Simulation summary

## Mg₂CdGeO₄ (space group Cm, No. 8)
HSE06 results
calculated Eg: 0.9 eV

## TaSn₂S₂Se₄ (space group C2/m, No. 12)
HSE06+D3(BJ) results
density of states within about 0.2 eV of the Fermi energy: 0.106 states/eV per atom

## Ce2Pt4ZnSn3 (space group P-4m2), -1.5% biaxial strain in the (110) plane
PET-OMat-S (machine-learned potential) results
strain energy Es: 0.087 meV atom⁻¹
mean in-plane normal stress in the tension-positive convention: -0.114 GPa

## Au₄In (space group I4/m, No. 87)
PET-OMAD-S (machine-learned potential) results
remark: without LO-TO splitting
highest Γ-point phonon frequency: 132 cm⁻¹

## RuSb (space group Pnma, No. 62)
revTPSS results
density of states within about 0.2 eV of the Fermi energy: 0.932 states/eV per atom

## Sn₃As₄ (space group P-43m, No. 215)
MS2 results
calculated Eg: 0.7 eV

## Fe₂InS₂ (space group I4/mmm, No. 139)
HSE06 results
calculated Eg: 0.0 eV

## RhCu₅ (space group P4/mmm, No. 123)
AM05 results
remark: doubtful: it includes the strain energy of another functional's geometry
ΔHf: 0.0 eV atom⁻¹

## Hf₂GaC (space group R3m, No. 160)
HSE06 results
mean magnitude of the group velocity on the Fermi surface: 7.599 10⁵ m/s

## SrCuMnGe2 (space group F222), I-4m2 order
PBEsol results
V/N: 18 Å3/atom

## GeC (space group P-4m2, No. 115)
PBEsol results
remark: doubtful: it relaxed to a cell whose proportions differ from the given one's by over 8%
V/N: 12 Å3/atom

## BaSrAgCuO₄ (space group Pmmm, No. 47), shear strain of +2.4% between the [100] and [001] directions
PBEsol+DMFT results
calculated Eg: 0.0 eV

## InGaAlN₃ (space group P3m1, No. 156)
PBEsol results
V/N: 12 Å3/atom

## C2H4N2S2 (space group P21/c), at 4 GPa
r2SCAN+D3(BJ) results
calculated Eg: 2.3 eV

## SbAlCl6 (space group C2/m), +1% biaxial strain in the (010) plane
GW (G0W0@r2SCAN) results
calculated direct band gap: 6.146 eV

## ScTiCoZn (space group P4mm, No. 99)
MACE-MPA-0 (machine-learned potential) results
bulk modulus B0: 99 GPa

## BaLuP₂O₈ (space group P-3m1, No. 164), +2% (0001) biaxial strain, out-of-plane dimension fixed
HSE03+SOC results
calculated Eg: 0.0 eV

## MgFeRh₄Al₂ (space group P4/mmm, No. 123)
HSE06 results
calculated Eg: 0.0 eV

## In₂Al₄AsPSb₄ (space group Cm, No. 8)
SCAN+rVV10 results
calculated Eg: 0.0 eV

## Ti2CrIr2NiGa2 (space group P-4m2)
r²SCAN results
remark: doubtful
ΔHf: -0.7 eV atom⁻¹

## MgIn2HfO6 (space group R-3)
optB88-vdW results
calculated direct band gap: 2.782 eV

## Cd5Hg3S8 (space group P3m1), P3m1 order with 38% unlike pairs
r²SCAN results
median optical transition energy: 5.101 eV
relative energy taking the P3m1 atomic ordering with 25% unlike-species pairs as zero: 0.464 meV atom⁻¹

## Hf₆PtSn (space group R-3, No. 148)
r²SCAN results
density of states within about 0.4 eV of the Fermi energy: 0.890 states/eV per atom
relative energy E_rel (reference: P-3 ordering): 32.39 meV atom⁻¹

## Ti5NbCo6 (space group Immm)
PBEsol results
ΔHf: -0.4 eV atom⁻¹

## BaSrGa₆AlIn (space group Imm2, No. 44)
MS0 results
remark: doubtful
density of states within about 0.4 eV of the Fermi energy: 0.308 states/eV per atom

## TlSbF₆ (space group R-3m, No. 166), R-3m starting geometry
PBEsol results
ΔHf: -2.3 eV atom⁻¹

## Fe₃Ni (space group Cmmm, No. 65)
PBEsol results
bulk modulus B0: 186 GPa

## ordered TiS₁.₂₅Te₀.₇₅ (space group Pm, No. 6)
rev-vdW-DF2 results
ΔHf: -1.2 eV atom⁻¹

## NiGe (space group P2₁3, No. 198), -1% [111] uniaxial strain
r²SCAN results
lattice parameter a: 4.666 Å
mass per unit volume: 8.588 g/cc
average nearest-neighbor distance ⟨dNN⟩: 2.427 Å
distance from nickel to the closest atom in its first coordination shell: 2.409 Å
first-shell Ni bond distance (max.): 2.898 Å
avg. transverse strain εT: 0.346 %

## LaLu₂TaO₇ (space group Cmcm, No. 63), +1.5% (001) biaxial strain, out-of-plane dimension fixed
r²SCAN results
average nearest-neighbor distance ⟨dNN⟩: 2.102 Å
distance from tantalum to the closest atom in its first coordination shell: 1.997 Å
first-shell Ta bond distance (max.): 2.003 Å

## NbW₂Al (space group P4/mmm, No. 123), P4/mmm ordered phase, 33% dissimilar pairs
HSE06 results
remark: doubtful: it includes the strain energy of another functional's geometry
relative energy E_rel (reference: I4/mmm ordering): -109.3 meV atom⁻¹

## ScCsTe₂O₈ (space group P-3m1, No. 164)
HSE06+BSE results
binding energy Eb of the lowest-energy direct exciton: 2.162 eV
energy of the lowest optically active exciton: 2.641 eV
real part of the complex refractive index at 589 nm with excitonic effects: 1.815